amorphous Ga-Zn oxide (Ga:Zn = 5:1), Ga atom (bonded to 4 O; 3.76 Å from the defect) at an O vacancy with one H 2.1 Å away (charge -1; as H on metal; the missing O was bonded to 3 Ga; the metals nearest to the vacant site are Ga at 1.5 Å, Ga at 1.7 Å, Ga at 2.5 Å, Ga at 3.5 Å and Zn at 3.5 Å)
functional: HSE06 on r2SCAN geometries
remark: such values missed their lab check; a learned potential made the glass; metals trap two of the electrons
C_Q(⁷¹Ga): 5.9 MHz

a-InGaO (In:Ga = 1:5), Ga atom (bonded to 4 O at 1.80 to 1.86 Å), defect-free, quenched sample 5
functional: r2SCAN with semicore states
remark: such values missed their lab check; a learned potential made the glass
C_Q(⁷¹Ga): 11.5 MHz

a-GaZnO (Ga:Zn = 2:1), Ga atom (bonded to 4 O; 3.80 Å from the defect) at an O vacancy (charge +2; the missing O was bonded to 2 Ga and 1 Zn; nearest metals Ga at 2.3 Å, Ga at 2.5 Å, Ga at 2.6 Å, Zn at 3.1 Å and Ga at 3.4 Å)
functional: LAK on r2SCAN geometries
remark: such values missed their lab check; a learned potential made the glass
C_Q(⁷¹Ga): -15.9 MHz

a-InGaO (In:Ga = 1:2), Ga atom (neighbours O at 1.86, 1.88 and 1.94 Å; H at 1.54 Å; nearest metal Ga at 3.12 Å; 1.54 Å from the defect) at interstitial H (charge -1; as H on metal; nearest metals Ga at 1.5 Å, Ga at 2.5 Å, Ga at 3.0 Å, Ga at 3.1 Å and Ga at 3.3 Å)
functional: HSE06 on r2SCAN geometries
remark: such values missed their lab check; a learned potential made the glass; usually not the lowest form at this charge
C_Q(⁷¹Ga): -33.1 MHz
EFG asymmetry parameter η: 0.82